DFT results

hexagonal Y-Mg-Ag compound YMgAg(10-10) slab (space group P-62m, #189), terminated by Ag over Y by DFT (r2SCAN) => work function φ 3.52 eV
AgPtGaO4 (space group Imma), (101) surface, ending in Ag over 3 O by DFT (r2SCAN) => work function φ 6.05 eV
tetragonal Co-Cu-Al compound CoCu$_3$Al$_4$(1 0 0) slab (space group P4/mmm, #123), terminated by 3 Al (out of 4 Al) over CoCu$_3$ by DFT (r2SCAN) => work function φ 4.22 eV
rhombohedral Sr-Rh-Ir compound Sr$_2$Rh$_3$Ir(01-12) slab (space group R-3m, #166), terminated by 2 Rh over Sr by DFT (r2SCAN) => work function φ 3.78 eV
tetragonal Sr-In compound SrIn$_4$(1 0 1) slab (space group I4/mmm, #139), terminated by a half-occupied layer of Sr over In by DFT (r2SCAN) => work function φ 3.21 eV
orthorhombic barium bismuth oxide (Ba$_6$Bi$_3$O) (space group Cmc2$_1$, #36), (2 2 1) face, terminated by Ba over Ba and Ba by r²SCAN+rVV10 => work function φ 2.34 eV
orthorhombic Tb-Ni-In compound Tb$_2$Ni$_2$In(0 1 0) slab (space group Cmmm, #65), terminated by a half-occupied layer of In over Tb by DFT (r2SCAN) => work function φ 4.29 eV
YB (space group Pnma), (100) surface, ending in Y over Y and 2 B by DFT (r2SCAN) => work function φ 2.80 eV
Sc6Ru5Si (space group Cmmm), (001) surface, ending in Ru2Si over 3 Sc by DFT (r2SCAN) => work function φ 4.53 eV
orthorhombic V-Mn-Ni-Pt compound VMnNiPt(0 0 1) slab (space group Pmmm, #47), terminated by VMn over NiPt by DFT (r2SCAN) => work function φ 4.70 eV
(1 0 1) TbPd₂Si₂ surface (space group I4/mmm), Tb termination above Pd by DFT (r2SCAN) => work function φ 2.51 eV
orthorhombic yttrium platinum silicide (YPt$_2$Si) (space group Pnma, #62), (1 0 0) face, terminated by Y over Si by DFT (r2SCAN) => work function φ 2.84 eV
PtZn2Al6 (space group Immm), (011) surface, ending in Al over Zn, Al and Al by DFT (r2SCAN) => work function φ 4.45 eV
tetragonal yttrium manganese ruthenium silicide (YMnRuSi$_2$) (space group I-4m2, #119), (1 0 1) face, terminated by Y over Ru by DFT (r2SCAN) => work function φ 2.86 eV
orthorhombic tantalum rhodium phosphide (TaRhP) (space group Pnma, #62), (0 0 1) face, terminated by Rh over P by DFT (r2SCAN) => work function φ 4.51 eV
La2Fe2O7 (space group Fd-3m), (111) surface, ending in 3 O over O and La3Fe by DFT (r2SCAN) => work function φ 5.46 eV
thiospinel CuZr$_2$S$_4$(1 1 0) slab, terminated by CuZrS$_2$ over ZrS$_2$ by DFT (r2SCAN) => work function φ 4.54 eV
rhombohedral Hf$_5$CN$_4$(0001) slab (space group R-3m, #166), terminated by N over Hf, N and Hf by DFT (r2SCAN) => work function φ 6.14 eV
rhombohedral HgGa$_4$P$_4$Se(0001) slab (space group R3m, #160), terminated by a half-occupied layer of Hg over P by DFT (r2SCAN) => work function φ 4.41 eV
tetragonal yttrium iridium silver carbide (Y$_2$IrAgC) (space group P4/mmm, #123), (1 0 0) face, terminated by YIrC over YAg by DFT (r2SCAN) => work function φ 3.34 eV
hexagonal Sr-Y-Pd-In compound SrYPd$_4$In$_2$(10-10) slab (space group P-6m2, #187), terminated by 2 In over YPd$_2$ by DFT (r2SCAN) => work function φ 4.12 eV
Sc4In2O (space group I4/mmm), (103) surface, ending in half a plane of ScO over In by DFT (r2SCAN) => work function φ 3.51 eV
cubic hafnium rhodium boride (HfRh$_3$B) (space group Pm-3m, #221), (1 1 0) face, terminated by a half-occupied layer of Rh over HfRhB by DFT (r2SCAN) => work function φ 4.02 eV
hexagonal hafnium manganese germanide (HfMnGe) (space group P-62m, #189), (0001) face, terminated by Hf$_3$Ge over Mn$_3$Ge$_2$ by DFT (r2SCAN) => work function φ 4.00 eV
tetragonal titanium platinum aluminum antimonide (Ti$_2$Pt$_2$AlSb) (space group I-42d, #122), (1 1 2) face, terminated by 2 Ti over Pt by DFT (r2SCAN) => work function φ 3.58 eV
orthorhombic hafnium titanium nitride (HfTiN) (space group Cmmm, #65), (0 1 0) face, terminated by a half-occupied layer of Hf over Hf by DFT (r2SCAN) => work function φ 3.82 eV
orthorhombic yttrium rhodium copper silicide (Y$_2$Rh$_2$CuSi$_3$) (space group Amm2, #38), (0 0 1) face, terminated by Si over 2 Rh, Si, Y and Cu by DFT (r2SCAN) => work function φ 4.78 eV
tetragonal lanthanum rhodium germanide (LaRhGe$_3$) (space group I4mm, #107), (1 0 0) face, terminated by LaRhGe$_3$ over LaRhGe$_3$ by DFT (r2SCAN) => work function φ 3.96 eV
trigonal vanadium carbide (V$_2$C) (space group P-3m1, #164), (0001) face, terminated by V over C by DFT (r2SCAN) => work function φ 4.77 eV
monoclinic nickel germanide (Ni$_5$Ge) (space group C2/m, #12), (0 0 1) face, terminated by Ge over Ni by DFT (r2SCAN) => work function φ 4.80 eV
Ca2MnGaO5 (space group Ima2), (110) surface, ending in Mn over CaO by DFT (r2SCAN) => work function φ 2.95 eV
Ti6In2O (space group C2/m), (001) surface, ending in TiIn over 2 Ti by DFT (r2SCAN) => work function φ 4.39 eV